DFT results

* geikielite (magnesium metatitanate) (space group No. 148): DFT (r2SCAN) maximum directional lattice thermal conductivity at 300 K from the Boltzmann transport equation with r2SCAN 12.29 W/(m K)
* CsPN2 (space group No. 15): DFT (r2SCAN) maximum directional lattice thermal conductivity at 300 K from the Boltzmann transport equation with r2SCAN 47.76 W/(m K)